{"compound": "tetragonal Ce1 N1 Na1 Te1", "space_group": "P4/nmm, #129", "method": "r²SCAN+rVV10", "net moment [μB per atom]": 0.00}
{"compound": "orthorhombic Ge1 Ru1 Se1", "space_group": "Pbca, #61", "method": "r²SCAN+rVV10", "energy of formation [eV per atom]": -0.24}
{"compound": "rhombohedral F6 Pb1 Ti1", "space_group": "R-3, #148", "method": "r²SCAN", "density [g/cm³]": 5.91, "cohesive energy [eV/atom]": 4.88}
{"compound": "germanium-doped Al41Ga6B1N48 subjected to −2% strain", "method": "VASP (PBEsol, Makov-Payne)", "(+/−) depth [eV]": 0.134, "correlation energy U [eV]": -0.156, "optical ionisation energy [eV]": 1.51}
{"compound": "Ge with 50% Si, doped with 10^19.4 cm⁻³ Ga, grown at 750 °C", "method": "Our DFT code (r²SCAN)", "remark": "in holes, at the solubility limit", "log10 of the doping limit per cm³": 20.54}
{"compound": "rhombohedral LaAlO3", "method": "DD-r²SCANH with spin-orbit coupling", "excess of the least direct gap over the band gap by DD-r2SCANH [eV]": 0.01}
{"compound": "ZnTe, doped with 10^18.3 cm⁻³ As, grown at 1000 °C with anion share 0.5 and 10^−1 bar of hydrogen, annealed at 500 °C", "method": "VASP (PBEsol)", "remark": "in holes, at the solubility limit", "log10 of the doping limit per cm³": 20.22}
{"compound": "B-doped diamond (C) with N_B = 10^19.3 cm⁻³ and T_growth = 1500 °C", "method": "Our DFT code (r²SCAN)", "remark": "an upper limit", "log10 of the compensating charge per cm³": 12}
{"compound": "BaTc4Si2", "space_group": "Cmmm", "system": "(010) surface", "method": "PBE", "work function [eV]": 1.44}
{"compound": "cubic O1 Th1", "space_group": "Fm-3m, #225", "method": "r²SCAN+rVV10", "density [g/cm³]": 12.67, "energy above competing phases [meV/atom]": 301, "cohesive energy [eV/atom]": 7.49, "states at Fermi level [per eV per atom]": 0.38}
{"compound": "Sr2La3H13", "space_group": "C2", "method": "r²SCAN", "volume [Å³ per atom]": 12.5}
{"compound": "orthorhombic Bi1 F7 Pb2", "space_group": "Imm2, #44", "method": "r²SCAN", "calculated least direct gap [eV]": 5.08}
{"compound": "monoclinic Ag2 Ni1 O2", "space_group": "C2/m, #12", "method": "r²SCAN", "remark": "the magnetic order is undecided", "net moment [μB per atom]": 0.19}
{"compound": "AcPd2Al", "space_group": "R-3m", "system": "(10-14) surface", "method": "r²SCAN", "surface energy [J/m²]": 0.94}
{"compound": "monoclinic Al1 Be4 Li1 N4", "space_group": "P21/m, #11", "method": "r²SCAN", "calculated band gap [eV]": 3.58}
{"compound": "I/Si(111) at +1% strain", "method": "PBEsol", "grafting energy [eV per site]": -0.539}